{"formula": "CaIrO3", "sg": "Cmcm", "xc": "LAK", "remark": "doubtful: it includes the strain energy of another functional's geometry", "ΔHf [eV per atom]": -2.0}